At the r2SCAN+U level, a substitutionally disordered alloy of Zn$_x$Mg$_{1-x}$V$_2$O$_4$ (x = 0.875) (I4$_1$/a) shows a mean abs. μ$_{spin}$ in V spheres of 1.50 Bohr magnetons.